Computed values

## Ir2Nb3Zr3 in Pmm2
DFT-r2SCAN results
λ: 0.559
mean free path of electrons at 300 K: 3.195 nm

## Ga2TeS in C2/m
DD-PBE0+SOC results
theoretical Eg: 1.36 eV